With DFT-r2SCAN, we obtain for AlNiLa4 (P21/m, No. 11) a magnetisation of 0.028 T and a spin polarisation at Fermi level of 8 %.

Calculations on K2Tl2HgBr6 (C2/m) with r2SCAN+rVV10 yield an electron density of states mass of 3.6 m_e, an effective density of conduction states at 300 K of 1.7e+20 per cm³, a distance to the next conduction band of 1.53 eV, a hole mass of 1.3 m_e, a hole density of states mass of 3.2 m_e and an effective density of valence states at 300 K of 1.4e+20 per cm³.

With DFT-r2SCAN, we obtain for Y4ScSe5 (I4/mmm) a mean Bader charge (Y) of 1.68 e, a mean Bader charge (Sc) of 1.57 e and a mean Bader charge (Se) of -1.66 e.

With DFT-r2SCAN, we obtain for Ba2PtAg (P21/m) a colour CIELAB (L*) of 69, a colour CIELAB (a*) of 5, a colour CIELAB (b*) of 3 and a colour CIELAB (C*) of 6.

Calculations on Pu2MgRb2S6 (C2/m, No. 12) with r2SCAN+rVV10 yield a field gradient Vzz (Rb) of -6.14 ×10²¹ V/m², a field gradient's asymmetry (Rb) of 0.06, a quadrupole coupling size (Rb) of 19.8 MHz, a highest NQR line (Rb) of 9.92 MHz, a field gradient Vzz (Mg) of -0.33 ×10²¹ V/m² and a field gradient's asymmetry (Mg) of 0.55.

With r2SCAN+rVV10, we obtain for TaOAt2 (C2/m, No. 12) a formation energy of -1.27 eV/atom.

With DFT-r2SCAN, we obtain for GaZn2Rh5Y2 (P4/mbm, No. 127) a unscreened plasma energy of free electrons of 3.96 eV, a least unscreened plasma energy over polarisations of 3.18 eV, a lowest plasmon of 12.24 eV, a plasmonic quality −ε1/ε2 at 633 nm of 0.25, a sunlight absorbed by an opaque piece of 41 % and a daylight through a 10 nm film of 30 %.

With DFT-r2SCAN, we obtain for Mg4In7Al (P-3m1) a plasma frequency of 7.33 eV, a rms Fermi velocity of 10.7 ×10⁵ m/s, a resistivity times mean free path of 11.0 ×10⁻¹⁶ Ω m², a lowest plasma frequency of 5.34 eV, a highest plasma frequency of 8.14 eV and a resistivity times mean free path along best axis of 9.29 ×10⁻¹⁶ Ω m².